Simulation summary

formula	space group	theory	magnetic moment [μB/atom]
Sn4Sc3B	I-4m2	r2SCAN	0.00
V2GeAs	P21/m	r2SCAN	0.00
SnZrS3	Pnma	r2SCAN	0.00
NaMoPO4F	C2/c	r2SCAN	0.00
GaTaIr2	I4/mmm	PBEsol	0.00
FeWO3F3	R3	r2SCAN	0.00
KCaAsO4·8H2O	Amm2	r²SCAN+rVV10	0.00
Ni3Ti2ZrAs	Cmmm	r2SCAN	0.00
LiSr2LaBe2C6O18	C2	r2SCAN	0.00
InCoTeO5	P-1	r²SCAN+U+rVV10	0.00
NaSnBr3	R3c	r²SCAN+rVV10	0.00
strontium tetraborate (SrB4O7)	Pnma	HSE06	0.00
Mn2La3C3	I4/mmm	r2SCAN	0.00
V3Ni2Ge	Fd-3m	r2SCAN	0.87
SnBe2F8	Pbam	r2SCAN	0.00
ZrY2PbO6	R3	r²SCANh	0.00
Nb3InO6	P-421m	r2SCAN	0.00
Mn2C	Pnnm	PBEsol	0.00
La3MoAs5	P4212	r²SCAN+rVV10	0.00
Mn2NaGe2	I4/mmm	r2SCAN	0.00
GaFeB	I41/amd	r2SCAN	0.00
Al9Ga6RuSc16	Fm-3m	r2SCAN	0.00
Li2BiO2(IO3)	Pnnm	r2SCAN	0.00
ordered Hg0.5Zn0.5As2	F222	r²SCAN+rVV10	0.00